Calculations on the reaction [C4H10O3Si]H* + Ru(EtCp)2 → [C4H10O3Si]Ru(EtCp)* + EtCpH (Ru(EtCp)2 = bis(ethylcyclopentadienyl)ruthenium) at a full inhibitor layer of butyltrihydroxysilane (bound by Si(nBu)(OH)3 + NH2* → SiC4H11O3* + NH3; 3.4 per nm²) on a-Si3N4 surface bearing 4.3 NH2 groups and 4.3 NH groups per nm² (1.16 nm² periodic slab, gas held at 10 Pa) with transition-state theory on rev-vdW-DF2//r2SCAN+rVV10 (remark: not checked against measurements; its edge-sharing tetrahedra may be unusually reactive; one patch of a glass that a learned potential made; the slab has a lower form; with estimated vibrations) yield a base-10 logarithm of the per-site net rate in s⁻¹ at 150 °C, assuming no competing reactions of -27.9, a base-10 logarithm of the per-site net rate in s⁻¹ at 250 °C, assuming no competing reactions of -22.9 and a base-10 logarithm of the per-site net rate in s⁻¹ at 350 °C, assuming no competing reactions of -19.4. With HSE06 on r2SCAN+rVV10 geometries, we obtain for layered hexagonal (held flat) AlN with Sc on 8.33% of the cation sites (clamped to the wurtzite phase's (0001) plane at 0% biaxial strain, one quasi-random Al44Sc4N48 cell) (remark: not checked against measurements) an energy difference from the wurtzite film, E − E_film(wurtzite) of 375.8 meV per formula unit. With LDA on r2SCAN+rVV10 geometries, we obtain for Mg_Al at the 180° (21-30) domain wall in wurtzite AlN (IDB*-type boundary kinked every 2½ cells, advancing by displacement of its kinks, defect in the -1 charge state, 123 Å² of wall per defect) (remark: not checked against measurements) a pristine-wall migration barrier for the same area of wall of 1.448 eV. Calculations on the reaction O-H* + B2H6 → O-B2H5* + H2 (first ligand exchange) on low-cristobalite SiO2(101) with 4.9 single silanol groups per square nanometre (1.63 nm² surface cell) with transition-state theory on r2SCAN+rVV10 (remark: this method missed its lab check on barriers; a lower path may exist; other bonds change too) yield a log10 of the rate in s⁻¹ per unoccupied site for gas-phase reactant at 1 Torr crossing the barrier at 100 °C of -7.3, a log10 of the rate in s⁻¹ per unoccupied site for gas-phase reactant at 1 Torr crossing the barrier at 200 °C of -5.3, a log10 of the rate in s⁻¹ per unoccupied site for gas-phase reactant at 1 Torr crossing the barrier at 300 °C of -4.0, a log10 of the rate in s⁻¹ per unoccupied site for gas-phase reactant at 1 Torr crossing the barrier at 400 °C of -3.1, a log10 of the surface reaction rate constant in s⁻¹, starting from the adsorbed state, at 100 °C of -0.4 and a log10 of the surface reaction rate constant in s⁻¹, starting from the adsorbed state, at 200 °C of 2.1. With scalar-relativistic r2SCAN, we obtain for the isolated neutral S–Hg diatomic system (lowest-energy spin-unrestricted solution found) a net number of unpaired spins at a separation of 0.9 Å of 0.00, a net number of unpaired spins at a separation of 1 Å of 0.00, a net number of unpaired spins at a separation of 1.1 Å of 0.00, a net number of unpaired spins at a separation of 1.2 Å of 0.00, a net number of unpaired spins at a separation of 1.3 Å of 0.00 and a net number of unpaired spins at a separation of 1.4 Å of 0.00. With rev-vdW-DF2//r2SCAN+rVV10, we obtain for the etch step (*Si)2SiF2 + H2O(g) → (*Si)SiF2(OH) + *SiH (H2O breaking the Si-Si back bond; once the site has reacted with 1 HF) on Si(100)-(2×1), with one H on each dimer atom (1.18 nm² cell) (remark: r2SCAN+rVV10 missed its lab check on barriers) an activation barrier relative to the adsorbed state of 1.21 eV, a saddle-point energy relative to the separated reactants of 1.01 eV, an E_b,rev of 1.74 eV and an effective barrier, defined as the largest rise from any state to a later state of 1.21 eV. Calculations on the gas-phase reaction SiH2(NEt2)2 → SiH(NEt2) + HNEt2 with PBE0-D3(BJ) yield a magnitude of the imaginary frequency at the transition state of 1522 cm^-1, a r‡(Si···H), breaking of 1.610 Å, a r‡(Si···N), breaking of 1.902 Å and a d(N-H) of the forming bond in the transition state of 1.394 Å. Calculations on the reaction O-H* + Hf(NMe2)4 → O-Hf(NMe2)3* + HNMe2 (Hf(NMe2)4 = tetrakis(dimethylamido)hafnium) at a full inhibitor layer of (diethylamino)trimethylsilane (bound by SiMe3(NEt2) + H* → SiC3H9* + C4H11N; 2.5 per nm²) on a-HfO2 (6.7 OH/nm²) (1.19 nm² supercell) with HSE06-D3(BJ)//r2SCAN+rVV10 (remark: not checked against measurements; one patch of a glass that a learned potential made; the top may be a constrained point on the way into the layer) yield a ΔE‡ relative to the separated reactants of 0.68 eV, an activation energy from the adsorbed state of 1.68 eV and a ΔE‡ shift of the TS level by the inhibitor (inhibited − uninhibited, best site on each) of 2.73 eV. Calculations on an extra Cu atom in organosilicate glass (SiCOH) with two methyl groups to three Si (charge 0, mean over cells) with DD-PBE0 on r2SCAN geometries (remark: not checked against measurements; the glass is a bond-switching model; charge or spin leaves the guest in some cells; a lower path may be missing) yield a diffusion barrier for 10 Å of travel starting at the global-minimum site of 1.22 eV. With r2SCAN-D4//ωB97X-D3(BJ), we obtain for the gas-phase ion-pair formation e⁻ + SiH(NiPr2) → Si(NiPr2)⁺ + H⁻ + e⁻ (remark: not checked against measurements) a thermodynamic energy threshold E_thr at 0 K of 8.34 eV. With CCSD(T)//ωB97X-D3(BJ), we obtain for the F⁻ + CF2Br⁺ ion-pair channel of gas-phase CF3Br under electron impact (remark: not checked against measurements) a thermodynamic energy threshold E_thr at 0 K of 10.22 eV. With rev-vdW-DF2, we obtain for SiHBr3(a) → SiHBr2(a) + Br(a) on the Si-terminated (110) face of Mo3Si (remark: it probably has a faster way to split; DFT didn't follow the whole path) a d(Br–Si) at the transition state for the bond being cleaved of 2.21 Å, a magnitude of the imaginary vibrational wavenumber at the saddle point, slab kept rigid of 34 cm^-1, a net Bader charge of the adsorbate at the transition state of -0.08 e and a zero-point vibrational energy correction to the forward reaction barrier of -0.03 eV. With r2SCAN+rVV10, we obtain for isolated Ca atom on defective free-standing ML 1H-MoS2 (one V_S, upper S sublayer) (remark: this method missed its lab check) a binding strength at the deepest site, measured from the isolated atom (positive if bound) of 4.25 eV, a lowest-energy-site energy with respect to bulk calcium of -2.01 eV and an energy at the global minimum site vs. adatom on the pristine sheet of -2.49 eV. Calculations on a Ga dangling bond back-bonded to three N atoms near the interface of SiO2 on the polar faces of GaN (0.7 Å into the GaN from interface 1, the Ga face, (0001), of GaN against SiO2, total charge 0, reaction: among the atoms of Ga• + HF, a step that breaks Ga-O, Ga-F, Ga-O and O-H and forms Ga-F and H-H) with HSE06 hybrid DFT (remark: one path at one site in one model; a more direct path may be much lower; an end point may not be fully relaxed; may include a change elsewhere in the stack; more than one step, with one saddle converged; not checked against measurements) yield an E_TS − E_FS of 0.95 eV. Calculations on cubic HfN (Fm-3m, no. 225) (pure shear stress on the (001) plane in the [110] direction) with GGA-PBEsol yield a true stress in shear at 35% strain of 28.8 GPa. Calculations on the reaction RhH(CO)4(g) → Rh(s) + 4 CO(g) + 1/2 H2(g) with r2SCAN+rVV10//rev-vdW-DF2 (remark: this method missed its lab check, putting depositions too far uphill) yield a ΔE_rxn (electronic) of 2.45 eV, a reaction free energy ΔG(T = 200 °C, p_i = 1 bar for each gas) of 0.05 eV, a reaction free energy ΔG(T = 300 °C, p_i = 1 bar for each gas) of -0.40 eV and a reaction free energy ΔG(T = 400 °C, p_i = 1 bar for each gas) of -0.85 eV. Calculations on the reaction CH3C(CH2)O* → CH3C(CH)O* + H* on Cu(111) with r2SCAN+rVV10//rev-vdW-DF2 (remark: the same calculation in rev-vdW-DF2 missed its lab check) yield an energy barrier for the surface reaction from the adsorbed initial state of 1.07 eV. With r2SCAN-D4//ωB97X-D3(BJ), we obtain for gaseous SiCl⁻ (triplet, anion of: chlorosilylidyne radical) (remark: the singlet is spin-contaminated, so the true gap is probably about twice this) a relative electronic energy of the singlet (triplet = 0) of 0.18 eV. Calculations on an O atom (bonded to 3 In and 1 Ga; 2.97 Å from the defect) at an O vacancy (charge 0; the missing O was bonded to 1 In and 2 Ga; nearest metals Ga at 1.4 Å, Ga at 1.6 Å, In at 2.6 Å, In at 3.8 Å and In at 3.9 Å) in amorphous oxide of In and Ga in the atomic ratio 1:1 with HSE06 on r2SCAN geometries (remark: such values missed their lab check; a learned potential made the glass) yield a ¹⁷O C_Q of 2.49 MHz. Calculations on S at the O position (SO) in monoclinic ZrO2 (charge 0, on the O site with 3 Zr at 2.05 to 2.16 Å, atom: O with 4 Zr at 2.10 to 2.27 Å, 4.3 Å from the defect) with HSE06 ΔSCF on r2SCAN geometries (remark: such values missed their lab check) yield an O 1s core-level shift relative to the same site in the perfect crystal of 0.27 eV and an O 1s core-level shift with respect to the site-averaged pristine bulk value of 0.52 eV. Calculations on gaseous GeMeI2⁺ (singlet, cation of: diiodo(methyl)germanium) with ωB97X-D3(BJ) yield a q_Hirshfeld(Ge) of 0.49 e, a Hirshfeld charge of the methyl ligand of 0.13 e and a per-atom I Hirshfeld charge of 0.19 e. Calculations on the gas-phase dissociation Zr(NMe2)4 → Zr(NMe2)3 + NMe2 with PBE0-D3(BJ)//ωB97X-D3(BJ) (remark: not checked against measurements) yield a BDE(0 K) of 3.64 eV. When CaNiN (P42/mmc) is measured, a = 3.581, c = 7.01 Å. With r2SCAN meta-GGA, we obtain for CaNiN (P42/mmc) a unit-cell parameter a of 3.528 Å and a length of lattice vector c of 7.0354 Å. Calculations on the reaction MoCl5 → MoCl4* + Cl* at a full inhibitor layer of dichlorodimethylsilane (bound by SiMe2Cl2 + H* → SiC2H6Cl* + HCl; 3.6 per nm²), less one molecule per cell, on a-Al2O3 (7.2 OH/nm²) (1.11 nm² periodic slab, gas held at 10 Pa) with transition-state theory on r2SCAN+rVV10 (remark: not checked against measurements; one patch of a glass that a learned potential made; the slab has a lower form; with estimated vibrations) yield a log10(ν / s⁻¹) of the reaction out of the adsorbed state at 400 °C of 10.3 and a log10(k/s⁻¹) from the adsorbed state at 400 °C of 0.9. Calculations on the In(OH)2(H2O)-AsH2 + HO2⁻ reaction in aqueous solution (In–As bond oxidation, InAs cluster model) (stepwise oxidative pathway, 1 M etchant, 3 added explicit waters) with ωB97M-V/SMD//B3LYP-D4 (remark: this method missed its lab check; probably too high, as this functional overestimates saddles with a long O-O bond; the metal has fewer neighbors than in many solids, so may react far more easily than its film; the metal may hold too few waters; ωB97M-V's barriers on metals are below measured ones) yield an electronic part (gas phase) of the Gibbs activation barrier at 25 °C of 112.2 kJ mol⁻¹, a ΔΔG‡_solv (continuum model, 25 °C) of 18.6 kJ mol⁻¹, a zero-point energy contribution to the Gibbs free energy of activation at 25 °C of -11.6 kJ mol⁻¹, a thermal enthalpy contribution to the Gibbs free energy of activation at 25 °C of 3.3 kJ mol⁻¹ and a −TΔS contribution to ΔG‡ at 25 °C of -7.2 kJ mol⁻¹. Calculations on the Σ5 (430)/(100)[001] asymmetric tilt grain boundary in diamond-cubic C with HSE06 hybrid DFT (remark: not checked against measurements) yield a separation energy of 8.64 J m-2. Calculations on R3m InGaZnO4 with 11.1% of the Ga atoms replaced by Ce (1.4×10²¹ cm⁻³) (Ga and Zn on separate crystal planes, periodically arranged neutral dopants, cell fixed to the undoped r2SCAN one, spin-orbit interaction omitted) with TASK on r2SCAN geometries (remark: not checked against measurements; the band is ill-defined, so it's taken as rigid; dopant states pin the Fermi level, so the carrier count is an estimate) yield a Fermi level relative to the conduction band minimum of 0.487 eV. Calculations on an inhibitor layer of butylamine (bound by BuNH2 → C4H10N* + ½ H2) on clean W(110) (supercell area 1.48 nm², surface density 0.7 molecules per nm²) with r2SCAN+rVV10 (remark: this form may be reached only by further steps) yield an electron work function of 4.37 eV. Calculations on CH3C(C)CH* dissociation into CH3CC* and CH* on Ru(10-11) with r2SCAN+rVV10//rev-vdW-DF2 (remark: not checked against measurements) yield a reaction energy at infinite separation of the adsorbed species of -0.74 eV. With transition-state theory on r2SCAN+rVV10, we obtain for trichloro(propyl)silane adsorbed on clean TiN (100) facet (1.16 nm² periodic slab, gas held at 10 Pa) (remark: not checked against measurements) a log10 of the fractional coverage of physisorbed or chemisorbed intact molecules in equilibrium with the gas at 250 °C, not counting reactions of 0.0. Calculations on the gas-phase dissociative ionization e⁻ + GaMe2(CH2tBu) → GaMe2⁺ + CH2tBu + 2 e⁻ with r2SCAN-D4//ωB97X-D3(BJ) (remark: not checked against measurements) yield a thermodynamic energy threshold E_thr at 0 K of 8.85 eV. Calculations on a symmetric [1-10] tilt grain boundary on the (112) plane of C11b MoSi2 containing Cl in place of Mo (1.22 solutes per nm² of boundary) with LAK + Landauer transport (remark: the same calculation in r2SCAN missed its lab check on pure metals' clean boundaries; may not be converged; sensitive to the cell, as the crystal has few channels) yield a Δγ_GB (specific resistance change from the clean GB) of 6.3 fΩ m², an AR of 22.7 fΩ m², an average electron reflection coefficient of 72.5 % and an area-normalised Landauer conductance, G/A of 0.03196 ×10¹⁵ S/m².